First-principles data

With r2SCAN+rVV10, for its lowest face, we obtain for TiGeSb in P4/nmm a surface energy of 1.12 J/m² and a work function of 4.77 eV.

Calculations on ZrNiAl intermetallic in P$\bar{6}$2m, no. 189 with r2SCAN+rVV10, for its lowest face yield a surface energy of 2.21 J/m² and a work function of 4.28 eV.

Calculations on HfTaAs in Pnma with r2SCAN, for its lowest face yield a surface energy of 1.78 J/m² and a work function of 4.02 eV.

Calculations on HfPtAl in P-62m with r2SCAN, for its lowest face yield a surface energy of 1.84 J/m² and a work function of 4.33 eV.

Calculations on Bi$_{3}$O$_{2}$F$_{5}$ in Pnma, no. 62 with r2SCAN, for its lowest face yield a surface energy of 0.25 J/m² and an ionisation energy of the face of 7.07 eV.

Calculations on Th$_{3}$P$_{2}$Te in P6$_{3}$/mmc, no. 194 with r2SCAN, for its lowest face yield a surface energy of 1.02 J/m² and a work function of 4.45 eV.

With r2SCAN, for its lowest face, we obtain for half-Heusler MnPtSb a surface energy of 1.11 J/m² and a work function of 4.14 eV.

Calculations on Cs$_{2}$CoO$_{3}$ (cesium cobalt oxide) in Cmce, no. 64 with r2SCAN+U, for its lowest face yield a surface energy of 0.14 J/m² and an ionisation energy of the face of 3.31 eV.

With r2SCAN, for its lowest face, we obtain for Sc$_{5}$S$_{2}$ (scandium sulfide) in C2/c, no. 15 a surface energy of 1.11 J/m² and a work function of 3.52 eV.

With r2SCAN, for its lowest face, we obtain for Ca3Zn3Te2O12 in Ia-3d a surface energy of 1.32 J/m².

Calculations on ScZr6N8 in Fm-3m with r2SCAN, for its lowest face yield a surface energy of 1.48 J/m² and a work function of 2.54 eV.

With r2SCAN, for its lowest face, we obtain for CaLaPt$_{2}$ intermetallic in Amm2, no. 38 a surface energy of 0.75 J/m² and a work function of 2.50 eV.

Calculations on RbTa(PO$_{4}$)$_{2}$ in C2/m, no. 12 with r2SCAN+rVV10, for its lowest face yield a surface energy of 0.33 J/m² and an ionisation energy of the face of 6.02 eV.

Calculations on ZrTa$_{3}$N$_{6}$ (zirconium tantalum nitride) in P2$_{1}$/m, no. 11 with r2SCAN, for its lowest face yield a surface energy of 1.71 J/m² and a work function of 4.17 eV.